Na3InCl4 (sodium indium chloride) (R3m) by r2SCAN meta-GGA => ρ 2.66 g/cm3, signed distance to the hull of all other phases (positive above) 79 meV per atom
NaBaP (sodium barium phosphide) (P63/mmc) by r2SCAN+rVV10 => enthalpy of formation -0.94 eV atom⁻¹
TlInPo (P3m1) by r2SCAN+rVV10 => average volume per atom 34.0 Å^3/atom
Ca6La6O3(BO3)7F3 (P-6) by r2SCAN meta-GGA => enthalpy of formation -3.37 eV atom⁻¹
Ti2CdC (P63/mmc) by r2SCAN+rVV10 => flat-surface solar absorptance 47 %, localised surface plasmon Q factor (−ε1/ε2) for 633 nm light 0.01, optical reflectance for 633 nm light 48 %, light transmittance τv of a layer of thickness 10 nm under daylight illumination 35 %, ΔR between polarizations at 633 nm 3 points
LiSc2O3 (lithium scandium oxide) (C2/m) by r2SCAN meta-GGA => spectral width of the transparent region above the lowest plasmon frequency 2.93 eV, photon-energy span of the hyperbolic band 0.00 eV, chroma C* 68, CIELAB lightness 64, a* value 9, b* value 67
Pb2(BO3)I (P321) by r2SCAN+rVV10 => ρ 6.41 g/cm3, signed distance to the hull of all other phases (positive above) -10 meV per atom, cohesive energy per atom 4.94 eV atom⁻¹
NaPd3N (sodium palladium nitride) (Pm-3m) by r2SCAN meta-GGA => net magnetic moment μ 0.00 Bohr magnetons per atom
Ce-Lu-Ga compound Ce6LuGa (Fm-3m) by DFT (PBEsol) => average volume per atom 24.3 Å^3/atom
Hg2O (mercury oxide) (Cmcm) by HSE06 hybrid DFT => calculated min. direct gap 1.77 eV
Li4TeO5 (I4/m) by HSE06 hybrid DFT => calculated bandgap 4.77 eV
CsIO3 (Pmn21) by r2SCAN+rVV10, averaged at 300 K => mean hole effective mass mh* 0.93 m_0
CuIn2Se3I (P1) by r2SCAN+rVV10 => electron band mass 0.17 m_0
Sr-Cu compound SrCu (P63/mmc) by rev-vdW-DF2 => net magnetic moment μ 0.00 Bohr magnetons per atom
Zn2GaAsTe2 (Imm2) by r2SCAN+rVV10 => m*_DOS,e 0.10 m_0, smallest principal value of the conduction-band effective mass tensor 0.10 m_0, effective electron mass mn* in the direction of largest mass 0.12 m_0, vertical energy gap from the conduction band edge to the next band up 1.00 eV, DOS effective mass md* for holes 0.84 m_0, minimum eigenvalue of the hole effective-mass tensor 0.28 m_0
Zn2H4C(CO3)(OH)2 (Cmm2) by r2SCAN meta-GGA => ρ 2.51 g/cm3, signed distance to the hull of all other phases (positive above) 55 meV per atom, cohesive energy per atom 4.10 eV atom⁻¹